P63/mmc Mg(10-10) on P4/mmm TiAlN2(001) [rock salt (100)] | r2SCAN+rVV10 | interfacial work of separation 1.21 J m-2 | smallest cross-interface atomic separation 2.30 Å | Φ(Mg) − Φ(TiAlN2) 2.03 eV
HfB2(10-11) (P6/mmm)/SrTiO3(110) (Pm-3m) | r2SCAN+rVV10 (remark: this method failed a lab check: work of separation) | interfacial work of separation 1.79 J m-2
SrSnO3(010) (Pnma)/KNbO3(100) (Amm2) | r2SCAN+rVV10 | interfacial work of separation 1.12 J m-2 | smallest cross-interface atomic separation 2.11 Å | interface dipole potential step ΔV 2.53 eV
Fm-3m Pb(111) on Fm-3m TiN(100) | r2SCAN+rVV10 | interfacial work of separation 0.850 J m-2 | smallest cross-interface atomic separation 3.08 Å | Φ(Pb) − Φ(TiN) 0.829 eV
Fm-3m Ac(100) on Pm-3m SrZrO3(100) | r2SCAN+rVV10 (remark: this method failed a lab check: work of separation) | interfacial work of separation 1.62 J m-2
Sr(111) on C-ended Ti3AlC(001) (antiperovskite structure) | r2SCAN+rVV10 | interfacial work of separation 1.71 J m-2 | work of adhesion (lesser of the work of separation and twice the metal surface energy) 0.859 J m-2 | equilibrium wetting angle θ_eq 0 deg | equilibrium interfacial distance d_0 2.46 Å
Y4C5(010) (Pbam)/ZrH2(101) (I4/mmm), fit 2 | r2SCAN+rVV10 | interfacial work of separation 2.14 J m-2 | smallest cross-interface atomic separation 2.07 Å | Φ(Y4C5) − Φ(ZrH2) -1.25 eV
NbSi2(0001) (P6222)/Cu(100) (Fm-3m), fit 3 | r2SCAN+rVV10 | interfacial work of separation 3.19 J m-2 | smallest cross-interface atomic separation 2.31 Å | Φ(NbSi2) − Φ(Cu) -0.386 eV